{"formula": "cubic ordered Mg₀.₂₅Zn₀.₇₅O", "sg": "P-43m", "xc": "rigid-ion Morse (force field)", "volume [Å³/atom]": 11.8}
{"formula": "cubic CuPtCoTi", "sg": "F-43m", "xc": "HISS", "calculated band gap [eV]": 0.00}
{"formula": "rhombohedral Zr₃TaHf₂N₆", "sg": "R32", "xc": "SevenNet-l3i5 (machine-learned potential)", "shear modulus (Hill average) [GPa]": 133.0, "Young's modulus (Hill average) [GPa]": 343.6, "elastic constant C11 [GPa]": 445.3, "elastic constant C12 [GPa]": 181.9, "elastic constant C13 [GPa]": 179.6, "elastic constant C33 [GPa]": 504.2}
{"formula": "tetragonal CdSiN₂", "sg": "I-42d", "case": "(001) in-plane biaxial strain of -0.75%", "xc": "PBE0", "calculated band gap [eV]": 3.76}